Calculated properties

Compound; Symmetry; Theory; Remark; Result
KNa2AuSe2; Pnnm; r²SCAN50+SOC; -; calculated smallest direct gap 5.876 eV
InBr2Cl; P1; r²SCAN+rVV10; -; calculated band gap 3.4 eV
TiTaN2; P-62m; rMS-RPBEl; -; density of states within about 0.4 eV of the Fermi level 0.595 states/eV per atom
Cd3HgSTe3; R3m; r2SCAN meta-GGA; -; calculated band gap 0.2 eV
LiYSe2; R3m; SCAN0; -; calculated band gap 3.5 eV
CsRbPdF4; Pmmm; SevenNet-l3i5 (machine-learned potential); -; volume 24 Å³/atom
InPd2Zn; Fm-3m; PET-OMat-S (machine-learned potential); without LO-TO splitting; highest zone-center phonon 162 cm-1
VAu3Te4; P-43m; r2SCAN meta-GGA; -; "density 7.829 g/cm³; mean distance to the nearest neighbour 2.660 Å; lattice constant a 6.252 Å; mean distance from the Au site to its 4 nearest neighbours 2.687 Å"